First-principles data

* orthorhombic Ir2Nb3Ti3 (Pmm2), neutral titanium-site vacancy (site 2 of 2), 32-site supercell, all Δμ = 0 relative to the elemental phases: optB88-vdW (remark: doubtful: it includes the strain energy of another functional's geometry) defect formation enthalpy ΔHf 2.8 eV
* tetragonal NiNa2KO2 (I4/mmm), neutral potassium-site vacancy, 30-site supercell, all Δμ = 0 relative to the elemental phases: DFT-LDA (remark: doubtful: it includes the strain energy of another functional's geometry) defect formation enthalpy ΔHf 1.3 eV